Computed values

Crystal	Case	Theory	Remark	Energy penalty for substitutional occupancy by Ni relative to its most stable state there [eV]	ΔE(Ni_Cu–V_Cu) vs. the lowest-energy Ni configuration there [eV]	Relative energy of the Ni interstitial or interstitialcy, referenced to the most stable Ni state there [eV]
nickel diffusion along the CSL heterointerface of Cu(111) and β-phase Si3N4(0001)	matched at 9:1 surface cells, rotated by 0°, Si3N4 strained by -0.3% and -0.3%	PBEsol	the same calculation in r2SCAN missed its lab check; an idealized interface	0.00	0.90	0.48